Calculated properties

Within PBEsol+D3, Cs2MgGeS4 (space group I-42m) is found to have a theoretical minimum direct band gap of 2.767 eV.
Within evGW0@PBEsol, La6WO12 (space group R-3) is found to have a theoretical minimum direct band gap of 5.305 eV.
LiTiRhSn (space group F-43m) (on the lattice of LiZrRhSn) was studied in GGA-PBEsol, where its theoretical minimum direct band gap equals 1.348 eV.
Within HSE, Ge3SiC4 (space group P-6m2) (uniaxial [11-20] strain of +2%, laterally clamped) is found to have a theoretical minimum direct band gap of 2.204 eV.
Within HSE, AgZnGaSe3 (space group Cm) is found to have a theoretical minimum direct band gap of 1.096 eV.
Within B3LYP, boron(III) chloride (space group P63/m) (under 8 GPa) is found to have a theoretical minimum direct band gap of 5.964 eV.
hexaiodobenzene (periodobenzene) (-2.25% (001) biaxial strain, out-of-plane dimension fixed) was studied in OFR2, where its theoretical minimum direct band gap equals 1.332 eV.
CdIn4Se7 (space group C2/c) was studied in evGW0@r2SCAN, where its theoretical minimum direct band gap equals 1.122 eV.